DFT results

Q: What does LDA give for HfAgF6 (R-3) (remark: doubtful: a missing or small moment may come from starting with too little spin, or none)?
A: The electronic density of states near the Fermi level (within about 0.2 eV) is 0.957 states/eV per atom.

Task: estimate the MGGAC result for hexagonal ReFeGe (P63/mmc).
Answer: electronic density of states near the Fermi level (within about 0.2 eV) 0.832 states/eV per atom, spin polarization P close to the Fermi level -52.66 % and maximum spin magnetic moment on a single atom 2.535 μ_B

Task: estimate the PBEsol result for tetragonal Sc4FeCo3 (P4/mmm) (remark: doubtful).
Answer: electronic density of states near the Fermi level (within about 0.2 eV) 0.663 states/eV per atom

Task: estimate the WC result for cubic Sc2PdAg (Fm-3m).
Answer: electronic density of states near the Fermi level (within about 0.2 eV) 0.812 states/eV per atom, ⟨vF⟩ 4.616 10⁵ m/s, Voigt–Reuss–Hill shear modulus 34.93 GPa, Young's modulus E in the Hill approximation 94.99 GPa, elastic modulus C11 144.7 GPa and elastic modulus C12 96.75 GPa

Q: What does HSE06 give for tetragonal WNi5Al4 (P4/mmm) (+1.5% equibiaxial strain in (001))?
A: The electronic density of states near the Fermi level (within about 0.2 eV) is 0.433 states/eV per atom, the strain energy Es is 3.106 meV per atom and the mean in-plane normal stress in the tension-positive convention is 2.768 GPa.

Q: What does SCAN give for tetragonal TaGeSb (P4/nmm)?
A: The electronic density of states near the Fermi level (within about 0.2 eV) is 0.284 states/eV per atom.

Task: estimate the r2SCAN result for Lu4AsTe3 (Cmmm) (at 1.5 GPa).
Answer: electronic density of states near the Fermi level (within about 0.2 eV) 0.375 states/eV per atom

Task: estimate the LDA result for cubic Nb3Cu (Pm-3n).
Answer: electronic density of states near the Fermi level (within about 0.2 eV) 1.342 states/eV per atom

Q: What does r²SCAN+rVV10 give for 1T-NbTe2 (P-3m1)?
A: The electronic density of states near the Fermi level (within about 0.2 eV) is 0.632 states/eV per atom and the ⟨vF⟩ is 4.531 10⁵ m/s.

Task: estimate the PBEsol result for orthorhombic PtAgCuAl (Pmmm) (+1.6% equibiaxial strain in (001)).
Answer: electronic density of states near the Fermi level (within about 0.2 eV) 0.386 states/eV per atom, ⟨vF⟩ 6.787 10⁵ m/s, strain energy Es 4.723 meV per atom and mean in-plane normal stress in the tension-positive convention 3.194 GPa

Task: estimate the N12 result for monoclinic La2CoSiGe (Cm) (ε = -2.4% along [100], all other strain components zero).
Answer: electronic density of states near the Fermi level (within about 0.2 eV) 0.827 states/eV per atom

Q: What does rev-vdW-DF2 give for trigonal NbW2S3Se3 (P3m1)?
A: The electronic density of states near the Fermi level (within about 0.2 eV) is 0.314 states/eV per atom.